DFT results

HfMoAs₂O₂ [C2/m] was studied in r2SCAN meta-GGA, where its D_calc equals 7.722 g cm⁻³, its ⟨d_NN⟩ equals 2.152 angstrom, its lattice parameter a equals 12.42 angstrom, its unit-cell parameter b equals 3.342 angstrom, its c-axis length equals 9.668 angstrom and its cell angle beta (conventional cell) equals 101.9 °.
HfSnSe4 [P-3m1] was studied in PBE+D3(BJ), where its D_calc equals 6.772 g cm⁻³, its ⟨d_NN⟩ equals 2.696 angstrom, its lattice parameter a equals 3.773 angstrom, its c-axis length equals 12.19 angstrom and its average distance from the Hf site to its 6 nearest neighbors equals 2.682 angstrom.
VReS₂Se₂ [P3m1] was studied in PBE+D3(BJ), where its D_calc equals 7.260 g cm⁻³, its ⟨d_NN⟩ equals 2.403 angstrom, its lattice parameter a equals 3.201 angstrom, its c-axis length equals 11.84 angstrom and its average distance from the V site to its 6 nearest neighbors equals 2.396 angstrom.
MgHfB₄ [Pmmm] was studied in DFT (PBEsol), where its D_calc equals 7.095 g cm⁻³, its ⟨d_NN⟩ equals 2.017 angstrom, its lattice parameter a equals 3.113 angstrom, its unit-cell parameter b equals 3.454 angstrom, its c-axis length equals 5.355 angstrom and its average distance from the Hf site to its 12 nearest neighbors equals 2.490 angstrom.